CuZn2GaTe4 in I-42m, -1.6% biaxial strain in the (100) plane by HSE => lowest optical phonon at the zone centre (negative if imaginary) 56.25 cm⁻¹
NaYSeTe in I2_12_12_1, -1.6% biaxial strain in the (001) plane by r²SCAN => lowest optical phonon at the zone centre (negative if imaginary) 53.59 cm⁻¹, mean electronic relative permittivity 4.740, long-wavelength refractive index (mean over directions) 2.177
Ag5Pd in R32 by r²SCAN => lowest optical phonon at the zone centre (negative if imaginary) 70.51 cm⁻¹
Zr2FeRh in P4/mmm by GAM => lowest optical phonon at the zone centre (negative if imaginary) 116.8 cm⁻¹
W2IrRh in Cmmm by PET-MAD-S 1.6 (machine-learned potential) => lowest optical phonon at the zone centre (negative if imaginary) 62.72 cm⁻¹
SbGa3N2As2 in P3m1 by PET-MAD-S 1.6 (machine-learned potential) (remark: doubtful: this method may have relaxed the cell to another structure than the given one) => lowest optical phonon at the zone centre (negative if imaginary) 30.41 cm⁻¹
Si4GeSn3 in Cm, -2% uniaxial strain along [100] by GGA-PBEsol => lowest optical phonon at the zone centre (negative if imaginary) 48.43 cm⁻¹
GaSbO4 in P2/c by r²SCAN => lowest optical phonon at the zone centre (negative if imaginary) 166.1 cm⁻¹
Ir2Ag5 in C2/m by PET-OMat-S (machine-learned potential) => lowest optical phonon at the zone centre (negative if imaginary) 70.03 cm⁻¹
2H-WTe2, -0.8% uniaxial strain along [0001] by DFT-LDA => lowest optical phonon at the zone centre (negative if imaginary) 27.36 cm⁻¹
ZnSbSe2S in P-1 by HSE06+D3(BJ) => lowest optical phonon at the zone centre (negative if imaginary) 46.25 cm⁻¹
SrAsH in P2_1/m by GGA-PBEsol => lowest optical phonon at the zone centre (negative if imaginary) 60.10 cm⁻¹